First-principles data

According to r2SCAN+rVV10, Br2Pu in P-3m1 has an unscreened intraband plasma energy of 0.57 eV, a smallest principal Drude plasma energy ħω_p of 0.38 eV, a position of the lowest plasmon resonance of 12.23 eV, a total solar absorptance of an opaque surface of 73 %, a luminous transmittance of a 10 nm thick film of 87 % and a spectral width of the hyperbolic regime of 0.00 eV.
At the DFT-r2SCAN level, Mo12Ge3Si in Pmmm shows an unscreened intraband plasma energy of 5.64 eV, a smallest principal Drude plasma energy ħω_p of 5.47 eV, a position of the lowest plasmon resonance of 22.07 eV, a total solar absorptance of an opaque surface of 38 %, a luminous transmittance of a 10 nm thick film of 12 % and a spectral width of the hyperbolic regime of 0.00 eV.